We ran HSE06 on r²SCAN geometries on a Ga atom (bonded to 4 O; 3.62 Å from the defect) at an O vacancy (charge 0; the missing O was bonded to 2 Ga and 1 Zn; nearest metals Ga at 1.5 Å, Ga at 1.7 Å, Zn at 2.6 Å, Zn at 3.2 Å and Ga at 3.6 Å) in amorphous Ga-Zn oxide (Ga:Zn = 2:1) (remark: such values missed their lab check; a learned potential made the glass) and found that its ⁷¹Ga C_Q is -7.0 MHz.

We ran LAK on r²SCAN geometries on a Ga atom (bonded to 4 O at 1.80 to 1.90 Å) (the higher in coupling of 2 such) in amorphous GaZnO_x (Ga/Zn = 5/1) (pristine, quenched model 3) (remark: such values missed their lab check; a learned potential made the glass) and found that its ⁷¹Ga C_Q is 17.7 MHz.

We ran r²SCAN on a Ga atom (bonded to 5 O; 3.45 Å from the defect) at an O vacancy (charge +2; the missing O was bonded to 3 Ga; nearest metals Ga at 2.1 Å, Ga at 2.5 Å, Ga at 2.8 Å, Ga at 3.1 Å and Ga at 3.2 Å) in amorphous InGaO_x (In/Ga = 1/5) (remark: such values missed their lab check; a learned potential made the glass) and found that its ⁷¹Ga C_Q is 24.9 MHz and its EFG tensor asymmetry is 0.16.

When a Ga atom (bonded to 4 O; 2.94 Å from the defect) at an O vacancy (charge +2; the missing O was bonded to 2 Ga and 1 Zn; nearest metals Zn at 2.5 Å, Ga at 2.9 Å, Ga at 2.9 Å, Zn at 2.9 Å and Ga at 3.1 Å) in amorphous GaZnO_x (Ga/Zn = 1/1) is calculated with HSE06 on r²SCAN geometries (remark: such values missed their lab check; a learned potential made the glass; includes a lasting rearrangement of the glass), the ⁷¹Ga C_Q is -35.2 MHz.

When a Ga atom (with a share of the trapped electrons; neighbours O at 1.83, 1.92 and 1.96 Å; nearest metal Ga at 2.51 Å; 1.61 Å from the defect) at an O vacancy (charge 0; the missing O was bonded to 3 Ga; nearest metals Ga at 1.6 Å, Ga at 1.6 Å, Ga at 2.7 Å, Ga at 3.1 Å and Ga at 3.6 Å) in Ga$_{2}$O$_{3}$ in the amorphous phase is calculated with HSE06 on r²SCAN geometries (remark: such values missed their lab check; a learned potential made the glass), the ⁷¹Ga C_Q is -29.2 MHz and the EFG tensor asymmetry is 0.42.

We ran LAK on r²SCAN geometries on a Ga atom (bonded to 4 O; 3.92 Å from the defect) at interstitial H (charge -1; as a hydroxyl; nearest metals Ga at 2.4 Å, In at 2.7 Å, Ga at 3.0 Å, Ga at 3.3 Å and Ga at 3.4 Å) in non-crystalline In–Ga–Zn oxide with [In]:[Ga]:[Zn] = 1:4:1 (remark: such values missed their lab check; a learned potential made the glass; metals trap two of the electrons, and in HSE06 such forms are almost never as stable as charge +1; includes a lasting rearrangement of the glass) and found that its ⁷¹Ga C_Q is 14.9 MHz.

We ran r²SCAN on a Ga atom (bonded to 4 O; 2.44 Å from the defect) at interstitial H (charge -1; as a hydroxyl; nearest metals Ga at 2.4 Å, In at 2.7 Å, Ga at 2.8 Å, Ga at 3.1 Å and Ga at 3.2 Å) in amorphous In-Ga oxide (In:Ga = 1:2) (remark: such values missed their lab check; a learned potential made the glass; metals trap two of the electrons, and in HSE06 such forms are almost never as stable as charge +1; includes a lasting rearrangement of the glass) and found that its ⁷¹Ga C_Q is 11.8 MHz and its EFG tensor asymmetry is 0.69.

When a Ga atom (bonded to 4 O; to 5 O without the defect; 2.30 Å from the defect) at an O vacancy holding two H (charge +2; as one H on metal and a hydroxyl; the missing O was bonded to 1 In, 2 Ga and 1 Zn; nearest metals Ga at 1.8 Å, Ga at 2.3 Å, In at 2.4 Å, Zn at 2.8 Å and Ga at 3.4 Å) in non-crystalline In–Ga–Zn oxide with [In]:[Ga]:[Zn] = 2:3:1 is calculated with r²SCAN (remark: such values missed their lab check; a learned potential made the glass), the ⁷¹Ga C_Q is -15.8 MHz and the EFG tensor asymmetry is 0.83.